Simulation summary

crystal & system & functional & remark & result \\
\hline
amorphous InGaZnO₄ cooled from the melt at 3 K/ps & In atom (bonded to 6 O; 2.78 Å from the defect) at interstitial H (charge +1; as a hydroxyl; nearest metals Zn at 2.4 Å, In at 2.6 Å, In at 2.7 Å, In at 2.8 Å and In at 2.8 Å) & r²SCAN & such values missed their lab check, which had only other elements; a learned potential made the glass & ¹¹⁵In quadrupolar coupling constant C_Q -130 MHz; electric field gradient asymmetry parameter 0.35 \\
amorphous In-Ga-Zn oxide (In:Ga:Zn = 4:2:3) & In atom (bonded to 5 O at 2.05 to 2.19 Å), defect-free, quenched sample 6 & r²SCAN with semicore states & such values missed their lab check, which had only other elements; a learned potential made the glass & ¹¹⁵In quadrupolar coupling constant C_Q 261 MHz \\
non-crystalline In–Ga–Zn oxide with [In]:[Ga]:[Zn] = 3:1:2 & In atom (bonded to 5 O at 2.09 to 2.31 Å), defect-free, melt-quenched sample 2 & r²SCAN with semicore states & such values missed their lab check, which had only other elements; a learned potential made the glass & ¹¹⁵In quadrupolar coupling constant C_Q -225 MHz \\
non-crystalline In–Ga–Zn oxide with [In]:[Ga]:[Zn] = 5:1:3 & In atom (bonded to 5 O; 3.89 Å from the defect) at an O vacancy holding one H (charge -1; as H on metal; the missing O was bonded to 1 Ga and 2 Zn; nearest metals In at 1.6 Å, In at 1.8 Å, Zn at 1.9 Å, Zn at 3.5 Å and In at 3.6 Å) & HSE06 on r²SCAN geometries & such values missed their lab check, which had only other elements; a learned potential made the glass; it may ionize in a larger cell; metals trap two of the electrons, and in HSE06 such forms are almost never as stable as charge +1 & ¹¹⁵In quadrupolar coupling constant C_Q -202 MHz \\
non-crystalline In–Ga–Zn oxide with [In]:[Ga]:[Zn] = 1:3:2 & In atom (bonded to 5 O; 3.97 Å from the defect) at an O vacancy (charge +2; the missing O was bonded to 2 In, 1 Ga and 1 Zn; nearest metals Ga at 2.1 Å, In at 2.3 Å, Zn at 2.5 Å, In at 2.7 Å and Ga at 3.6 Å) & LAK on r²SCAN geometries & such values missed their lab check, which had only other elements; a learned potential made the glass; includes a lasting rearrangement of the glass & ¹¹⁵In quadrupolar coupling constant C_Q -152 MHz \\
amorphous In-Ga-O with In:Ga = 1:1 & In atom (bonded to 5 O and 1 H; to 6 O without the defect; 2.02 Å from the defect) at an O vacancy holding one H (charge -1; as H on metal; the missing O was bonded to 3 In and 1 Ga; nearest metals In at 2.0 Å, Ga at 2.1 Å, In at 2.2 Å, In at 2.4 Å and Ga at 3.2 Å) & HSE06 on r²SCAN geometries & such values missed their lab check, which had only other elements; a learned potential made the glass; it may ionize in a larger cell; metals trap two of the electrons, and in HSE06 such forms are almost never as stable as charge +1 & ¹¹⁵In quadrupolar coupling constant C_Q -257 MHz \\
non-crystalline In–Ga–Zn oxide with [In]:[Ga]:[Zn] = 10:1:1 & In atom (bonded to 7 O at 2.17 to 2.45 Å), defect-free, melt-quenched sample 2 & r²SCAN & such values missed their lab check, which had only other elements; a learned potential made the glass & ¹¹⁵In quadrupolar coupling constant C_Q 203 MHz; electric field gradient asymmetry parameter 0.69 \\
non-crystalline In–Ga–Zn oxide with [In]:[Ga]:[Zn] = 4:1:1 & In atom (neighbours O at 2.11, 2.13, 2.15, 2.22 and 2.27 Å; H at 1.82 Å; nearest metal Zn at 3.17 Å; 1.82 Å from the defect) at interstitial H (charge -1; as H on metal; nearest metals In at 1.8 Å, In at 2.1 Å, Zn at 2.2 Å, Zn at 2.8 Å and Ga at 3.0 Å) & LAK on r²SCAN geometries & such values missed their lab check, which had only other elements; a learned potential made the glass; the structure isn't a minimum in HSE06; usually not the lowest form at this charge & ¹¹⁵In quadrupolar coupling constant C_Q 216 MHz; electric field gradient asymmetry parameter 0.47 \\
amorphous In₂O₃ (a-In₂O₃) & In atom (bonded to 5 O and 1 H; to 5 O without the defect; 1.87 Å from the defect) at interstitial H (charge -1; as H on metal; nearest metals In at 1.9 Å, In at 1.9 Å, In at 2.7 Å, In at 2.7 Å and In at 3.4 Å) & r²SCAN & such values missed their lab check, which had only other elements; a learned potential made the glass; usually not the lowest form at this charge; includes a lasting rearrangement of the glass & ¹¹⁵In quadrupolar coupling constant C_Q 152 MHz; electric field gradient asymmetry parameter 0.45 \\
non-crystalline In–Ga–Zn oxide with [In]:[Ga]:[Zn] = 3:1:1 & In atom (bonded to 6 O; 3.75 Å from the defect) at an O vacancy holding two H (charge 0; as two H on metals; the missing O was bonded to 1 In and 3 Zn; nearest metals Zn at 1.9 Å, Zn at 2.1 Å, In at 2.1 Å, Zn at 2.8 Å and Zn at 3.3 Å) & r²SCAN & such values missed their lab check, which had only other elements; a learned potential made the glass; the sign means little, as η is near 1 & ¹¹⁵In quadrupolar coupling constant C_Q 212 MHz; electric field gradient asymmetry parameter 0.97 \\
non-crystalline In–Ga–Zn oxide with [In]:[Ga]:[Zn] = 3:2:1 & In atom (bonded to 5 O; 2.62 Å from the defect) at an O vacancy (charge 0; the missing O was bonded to 3 In and 1 Ga; nearest metals In at 1.4 Å, Ga at 2.1 Å, In at 2.3 Å, In at 2.6 Å and Zn at 3.3 Å) & HSE06 on r²SCAN geometries & such values missed their lab check, which had only other elements; a learned potential made the glass; it may ionize in a larger cell & ¹¹⁵In quadrupolar coupling constant C_Q 206 MHz \\
amorphous In-Zn-O with In:Zn = 1:1 & In atom (bonded to 5 O; to 6 O without the defect; 2.46 Å from the defect) at an O vacancy (charge +2; the missing O was bonded to 4 In; nearest metals In at 2.3 Å, In at 2.3 Å, In at 2.3 Å, In at 2.5 Å and In at 3.3 Å) & LAK on r²SCAN geometries & such values missed their lab check, which had only other elements; a learned potential made the glass; the structure isn't a minimum in HSE06; includes a lasting rearrangement of the glass & ¹¹⁵In quadrupolar coupling constant C_Q -213 MHz \\
amorphous In-Ga-O with In:Ga = 3:1 & In atom (bonded to 5 O at 2.08 to 2.31 Å), defect-free, melt-quenched sample 3 & HSE06 on r²SCAN geometries & such values missed their lab check, which had only other elements; a learned potential made the glass & ¹¹⁵In quadrupolar coupling constant C_Q -324 MHz \\